When Co<sub>4</sub>In<sub>3</sub>Mn in R-3m, rhombohedral ((0001) in-plane biaxial strain of +1.5%) is calculated with r2SCAN (remark: doubtful), the energy relative to the unstrained cell is 5.710 meV/atom and the mean in-plane stress, positive in tension is 3.878 GPa.